Simulation summary

At the r2SCAN meta-GGA level, BaSn2Te4Tl2 [C2/m] (-3% [010] uniaxial strain) shows a softest optical mode frequency at q = 0 (negative if unstable) of 21.19 1/cm. At the DFT-LDA level, CoMo3Rh2 [P-6m2] (under 2 GPa) shows a D(E) averaged from about 0.2 eV below to about 0.2 eV above E_F of 0.999 states/eV per atom, a spin polarization near E_F of -5.61 % and a max. atomic spin moment m_s of 0.376 Bohr magnetons. At the MACE-MPA-0 (machine-learned potential) level, Ag2Au2SbSn [P4mm] shows a formation energy of -0.08 eV per atom. According to HISS+SOC, ordered CuHgInTe0.5S2.5 [P1] has a cell volume per atom of 23.8 Å³/atom. According to GAM, Ag4Te4Ti [I-42m] (remark: doubtful) has an orientationally averaged electronic relative permittivity ε_r,∞ of 8.516 and a polarization-averaged long-wavelength refractive index of 2.918. According to r2SCAN meta-GGA, O2SeY2 [P-3m1] (-1% [11-20] uniaxial strain) has a cell volume per atom of 17.2 Å³/atom. According to DFT (PBEsol), ordered MgSb0.25As1.75 [P1] (remark: doubtful) has an orientationally averaged electronic relative permittivity ε_r,∞ of 9.963 and a polarization-averaged long-wavelength refractive index of 3.156. At the HSE06 hybrid DFT level, NiPbO3 [R3c] (remark: doubtful: the cells may be in different spin or electronic states, so their differences needn't come from the stated change) shows a D(E) averaged from about 0.2 eV below to about 0.2 eV above E_F of 0.339 states/eV per atom. According to GAM, HfZr2TiN4 [Pmm2] has a formation energy of -0.99 eV per atom. At the r2SCAN meta-GGA level, MgZnPtO4 [Imma] shows a formation energy of -1.65 eV per atom. According to r2SCAN meta-GGA, CsHO [Cmc21] (on the lattice of RbHO) has a static dielectric constant ε_0 of 8.5. According to DFT (PBEsol), ZnRhF6 [R-3] has a D(E) averaged from about 0.2 eV below to about 0.2 eV above E_F of 0.825 states/eV per atom, a spin polarization near E_F of -95.30 % and a max. atomic spin moment m_s of 0.571 Bohr magnetons. At the r2SCAN+SOC level, L10 MnPd [P4/mmm] (+3% uniaxial strain along [001]) shows a magnetic moment of 0.00 μB per atom. According to SG4, Nb4Zr [C2/m] has a D(E) averaged from about 0.2 eV below to about 0.2 eV above E_F of 1.590 states/eV per atom. At the TM level, GaAl3N3Sb [P3m1] (remark: doubtful: it includes the strain energy of another functional's geometry) shows a formation energy of -0.90 eV per atom. At the TPSSh level, CsLuO2 [R-3m] shows a theoretical direct gap E_g,dir of 3.599 eV.